DFT results

Calculations on CuH$_{6}$LiSr$_{2}$ in I4/mmm, No. 139 (non-spin-polarized) with r²SCAN+rVV10 yield a ρ of 3.93 g/cc and a cohesive energy (E$_{coh}$) of 2.87 eV atom⁻¹.
Calculations on Ta2B in I4/m with r²SCAN yield a ρ of 15.19 g/cc, an energy above the convex hull of competing phases of 24 meV/atom, a cohesive energy (E$_{coh}$) of 7.96 eV atom⁻¹ and a density of states at the Fermi level of 0.45 per eV per atom. Experimentally, Ta2B (C16, tetragonal, I4/mcm) has a density of 15.18 g/cm³ (calculated from the unit cell).
Calculations on ordered Sr$_{0.25}$Ca$_{0.75}$N in Cm, No. 8 with r²SCAN yield a ρ of 2.93 g/cc, an energy above the convex hull of competing phases of 29 meV/atom and a cohesive energy (E$_{coh}$) of 4.21 eV atom⁻¹.
With PBEsol, we obtain for MgZrTa2O8 in C2/c a ρ of 7.34 g/cc.